First-principles data

r2SCAN predicts that MgNb8C6As4 (space group P2/m) has a formation energy of -0.57 eV/atom. r2SCAN gives Cs2Zn3S4 (cesium zinc sulfide) (space group Ibam) a formation energy of -1.17 eV/atom. r2SCAN predicts that CuZn2AlS4 (copper zinc aluminum sulfide) (space group Pmn2_1) has a formation energy of -0.97 eV/atom. r2SCAN predicts that Ni12In10SnBi3 (space group R3m) has a formation energy of -0.16 eV/atom. r2SCAN+rVV10 gives Al(PO3NH3)(SO4) (space group P3) a formation energy of -1.80 eV/atom. optB86b-vdW predicts that PbCdBr4 (space group I41/a) has a formation energy of -0.85 eV/atom. r2SCAN gives KFe12Ge6 (potassium iron germanide) (space group P-62m) a formation energy of 0.00 eV/atom. r2SCANh predicts that Rb4La4Ta7ReO28 (space group P1) has a formation energy of -3.10 eV/atom. r2SCAN predicts that Ga4Ti7O16 (gallium titanium oxide) (space group R-3m) has a formation energy of -2.74 eV/atom. r2SCAN+rVV10 predicts that 1T-vanadium diselenide (space group P-3m1) (non-spin-polarized) has a formation energy of -0.80 eV/atom. r2SCAN gives TlTaF6 (thallium tantalum fluoride) (space group R-3) a formation energy of -3.21 eV/atom. PBEsol predicts that Ba26TmO26N (space group Fm-3m) has a formation energy of -2.55 eV/atom. r2SCAN gives AgZn2AlTe4 (silver zinc aluminum telluride) (space group Pmn2_1) a formation energy of -0.49 eV/atom. r2SCAN gives WC-type tantalum carbide a formation energy of -0.25 eV/atom. In the lab, TaC (Fm-3m) shows a formation enthalpy of -35 kcal/mol (298 K). r2SCAN gives Na3H5Se4O16 (space group P-1) a formation energy of -1.05 eV/atom. r2SCAN+rVV10 predicts that Hf8Tl2C7 (hafnium thallium carbide) (space group R-3m) has a formation energy of -0.93 eV/atom. r2SCAN+rVV10 gives BaSr2La3Te6 (barium strontium lanthanum telluride) (space group P4/mmm) a formation energy of -1.90 eV/atom. HSEsol predicts that ordered Cs1.875Li0.125PdI2Cl4 (space group Cm) has a formation energy of -1.22 eV/atom. r2SCAN predicts that UHf3C4 (uranium hafnium carbide) (space group Pm-3m) has a formation energy of -0.82 eV/atom. r2SCAN+rVV10 gives RbK28Li3Si32 (rubidium potassium lithium silicide) (space group R-3) (non-spin-polarized) a formation energy of -0.14 eV/atom. r2SCAN gives the Hf-Pd-Zn-Pb compound Hf9PdZn3Pb (space group Cmcm) a formation energy of -0.25 eV/atom. r2SCAN gives CsScF4 (cesium scandium fluoride) (space group P-62m) a formation energy of -3.88 eV/atom. r2SCAN gives Hf3TaN2 (hafnium tantalum nitride) (space group Cmcm) a formation energy of -1.24 eV/atom. r2SCAN+U gives beryllium tungstate (space group P3_121) a formation energy of -2.44 eV/atom.